DFT results

At the GGA-PBEsol level, NaCrO2 [C2/m] shows a density of 4.444 g/cm^3, an average distance from each atom to its closest neighbor of 2.084 Å, a lattice constant a of 5.045 Å, a b-axis lattice constant of 2.981 Å, a cell parameter along the c axis of 5.594 Å and an angle between the a and c axes of the conventional cell of 108.1 degrees.
According to GGA-PBEsol, CuRhMnHf [P-42m] has a density of 11.26 g/cm^3, an average distance from each atom to its closest neighbor of 2.639 Å, a lattice constant a of 6.499 Å, a cell parameter along the c axis of 5.585 Å and a Cu-site bond length averaged over the 14 nearest neighbours of 2.865 Å.
According to r2SCAN meta-GGA, Ru5Rh3 [I-4m2] has a density of 12.39 g/cm^3, an average distance from each atom to its closest neighbor of 2.657 Å, a lattice constant a of 3.794 Å, a cell parameter along the c axis of 15.16 Å and a Ru-site bond length averaged over the 12 nearest neighbours of 2.681 Å.
According to HSE06+D3, AsF3 [Ama2] has a density of 3.196 g/cm^3, an average distance from each atom to its closest neighbor of 1.748 Å and a lattice constant a of 7.195 Å.
According to GGA-PBEsol, CoCu2Mo [Cmcm] has a density of 9.722 g/cm^3, an average distance from each atom to its closest neighbor of 2.403 Å, a lattice constant a of 4.811 Å, a b-axis lattice constant of 9.566 Å, a cell parameter along the c axis of 4.186 Å and a Cu-site bond length averaged over the 12 nearest neighbours of 2.588 Å.
At the r2SCAN+D3(BJ) level, Ga2In2Te3Se3 [Cm] shows a density of 5.698 g/cm^3, an average distance from each atom to its closest neighbor of 2.573 Å, a lattice constant a of 20.99 Å, a b-axis lattice constant of 4.067 Å, a cell parameter along the c axis of 6.791 Å and an angle between the a and c axes of the conventional cell of 96.19 degrees.
At the GGA-PBEsol level, VIn2F6 [C2/m] ((001)-layered antiferromagnetic order) shows a density of 4.453 g/cm^3 and an average distance from each atom to its closest neighbor of 1.988 Å.
At the r2SCAN meta-GGA level, CuPt4Ba2Ge3 [P-4m2] shows a density of 10.79 g/cm^3, an average distance from each atom to its closest neighbor of 2.725 Å, a lattice constant a of 4.464 Å, a cell parameter along the c axis of 10.32 Å and a Pt-site bond distance averaged over the first neighbor shell of 2.574 Å.
At the r2SCAN meta-GGA level, Ta3Si5C8 [P3m1] shows a density of 6.833 g/cm^3, an average distance from each atom to its closest neighbor of 1.939 Å, a lattice constant a of 3.183 Å, a cell parameter along the c axis of 21.58 Å and a Ta-site bond length averaged over the 4 nearest neighbours of 2.074 Å.
At the GGA-PBEsol level, Co4Cr3Si [I4/mmm] shows a density of 7.961 g/cm^3, an average distance from each atom to its closest neighbor of 2.419 Å, a lattice constant a of 3.967 Å, a cell parameter along the c axis of 11.13 Å and a Cr-site bond length averaged over the 8 nearest neighbours of 2.424 Å.
According to r2SCAN meta-GGA, Pd3MnTi4 [P4/mmm] has a density of 7.910 g/cm^3, an average distance from each atom to its closest neighbor of 2.668 Å, a lattice constant a of 2.915 Å, a cell parameter along the c axis of 13.97 Å and a Pd-site bond length averaged over the 14 nearest neighbours of 2.925 Å.
At the r2SCAN meta-GGA level, IrTi8 [I4/mmm] shows a density of 6.430 g/cm^3, an average distance from each atom to its closest neighbor of 2.727 Å, a lattice constant a of 9.848 Å, a cell parameter along the c axis of 3.063 Å and a Ti-site bond length averaged over the 8 nearest neighbours of 2.792 Å.